| compound | system | functional | remark | result |
|---|---|---|---|---|
| wurtzite AlN with 4.17% Be and 4.17% Ti on the cation sublattice | unstressed single-domain crystal, disorder represented by a single Al₄₄Be₂Ti₂N₄₈ quasirandom cell | r2SCAN | not checked against measurements | e33 1.50 C/m2; e31 -0.51 C/m2; e15 -0.24 C/m2; e31,f -0.97 C/m2 |
| wz-Zn₀.₆₇Mg₀.₃₃O alloyed with Se at an anion fraction of 4.17% | unstressed single-domain crystal, disorder represented by a single Zn₃₂Mg₁₆O₄₆Se₂ quasirandom cell | HSE06 | not checked against measurements | e33 1.34 C/m2; e31 -0.56 C/m2; e15 -0.41 C/m2; e31,f -1.23 C/m2 |
| polar orthorhombic (Pca21) HfO₂ with Mg on 6.25% of the cation sites and Mo on 6.25% of the cation sites | zero external stress, one Hf₂₈Mg₂Mo₂O₆₄ SQS supercell, one domain, index 1 for the long axis and 3 for the polar axis, pointing along P relative to fluorite | LDA | not checked against measurements | e33 -1.53 C/m2; e31 -1.71 C/m2; e32 -1.41 C/m2; e15 -0.23 C/m2; e24 0.75 C/m2 |
| ZrO₂ (polar orthorhombic, Pca2_1) with Mg on 3.12% of cation sites and O-site vacancies of which 1.56% of O sites are compensating and 1.56% uncompensated | zero external stress, one Zr₃₁MgO₆₂ SQS supercell, one domain, index 1 for the long axis and 3 for the polar axis, pointing along P relative to fluorite | r2SCAN | not checked against measurements | e33 -1.46 C/m2; e31 -1.60 C/m2; e32 -1.70 C/m2; e15 -0.25 C/m2; e24 0.74 C/m2 |
| polar orthorhombic (Pca21) ZrO₂ with Sc on 12.5% of the cation sites and Mo on 6.25% of the cation sites | zero external stress, one Zr₂₆Sc₄Mo₂O₆₄ SQS supercell, one domain, index 1 for the long axis and 3 for the polar axis, pointing along P relative to fluorite | LDA | not checked against measurements | e33 -2.00 C/m2; e31 -1.83 C/m2; e32 -2.00 C/m2; e15 -0.33 C/m2; e24 0.77 C/m2 |
| polar orthorhombic (Pca21) ZrO₂ with Ca on 6.25% of the cation sites and Mo on 6.25% of the cation sites | zero external stress, one Zr₂₈Ca₂Mo₂O₆₄ SQS supercell, one domain, index 1 for the long axis and 3 for the polar axis, pointing along P relative to fluorite | PBEsol | not checked against measurements | e33 -1.89 C/m2; e31 -2.30 C/m2; e32 -2.09 C/m2; e15 -0.30 C/m2; e24 0.86 C/m2 |
| polar orthorhombic (Pca21) HfO2 with La on 3.12% of the cation sites, Y on 3.12% of the cation sites and compensating vacancies on 1.56% of the O sites | stress-free, one quasi-random Hf30LaYO63 cell, single domain, axis 1 the long one and 3 along the polarization as counted from fluorite | HSE06 | not checked against measurements | e33 -1.36 C/m2; e31 -1.72 C/m2; e32 -1.52 C/m2; e15 -0.30 C/m2; e24 0.48 C/m2 |
| Hf₀.₇₅Zr₀.₂₅O₂:Mg (Pca2₁, 3.12% cation-site substitution, 1.56% of O sites vacant for charge balance) | zero external stress, one Hf₂₃Zr₈MgO₆₃ SQS supercell, one domain, index 1 for the long axis and 3 for the polar axis, pointing along P relative to fluorite | r2SCAN | not checked against measurements | e33 -1.18 C/m2; e31 -1.69 C/m2; e32 -1.50 C/m2; e15 -0.28 C/m2; e24 0.63 C/m2 |
| wurtzite ZnO with Cd on 8.33% of the cation sites | (0001) film at +2% biaxial strain, one quasi-random Zn44Cd4O48 cell, single domain | LDA | not checked against measurements | e33 1.65 C/m2; e31 -0.53 C/m2; e15 -0.46 C/m2; e31,f -1.54 C/m2 |
| polar orthorhombic (Pca21) HfO2 with Y on 12.5% of the cation sites and compensating vacancies on 3.12% of the O sites, with the dopants filling adjacent cation planes in turn, normal to the polar phase's b axis | stress-free, Hf28Y4O62 cell, single domain, axis 1 the long one and 3 along the polarization as counted from fluorite | LDA | not checked against measurements | e33 -1.07 C/m2; e31 -0.66 C/m2; e32 -1.19 C/m2; e15 0.11 C/m2; e24 0.61 C/m2 |
| wurtzite ZnO with 8.33% Na and 8.33% B on the cation sublattice | unstressed single-domain crystal, disorder represented by a single Zn₄₀Na₄B₄O₄₈ quasirandom cell | HSE06 | not checked against measurements | e33 1.35 C/m2; e31 -0.44 C/m2; e15 -0.38 C/m2; e31,f -1.10 C/m2 |
| Sc/H co-substituted polar orthorhombic ZrO₂, Sc at 6.25% of the cation sublattice and H at 3.12% of the anion sublattice | zero external stress, one Zr₃₀Sc₂O₆₂H₂ SQS supercell, one domain, index 1 for the long axis and 3 for the polar axis, pointing along P relative to fluorite | HSE06 | not checked against measurements | e33 -1.22 C/m2; e31 -1.83 C/m2; e32 -1.68 C/m2; e15 -0.31 C/m2; e24 0.55 C/m2 |
| Sc/Cl co-substituted polar orthorhombic ZrO₂, Sc at 6.25% of the cation sublattice and Cl at 3.12% of the anion sublattice | zero external stress, one Zr₃₀Sc₂O₆₂Cl₂ SQS supercell, one domain, index 1 for the long axis and 3 for the polar axis, pointing along P relative to fluorite | r2SCAN+rVV10 | not checked against measurements | e33 -1.84 C/m2; e31 -1.83 C/m2; e32 -1.98 C/m2; e15 -0.31 C/m2; e24 0.64 C/m2 |
| Y/H co-substituted polar orthorhombic HfO₂, Y at 3.12% of the cation sublattice and H at 1.56% of the anion sublattice | zero external stress, one Hf₃₁YO₆₃H SQS supercell, one domain, index 1 for the long axis and 3 for the polar axis, pointing along P relative to fluorite | LDA | not checked against measurements | e33 -1.44 C/m2; e31 -1.20 C/m2; e32 -1.34 C/m2; e15 -0.14 C/m2; e24 0.69 C/m2 |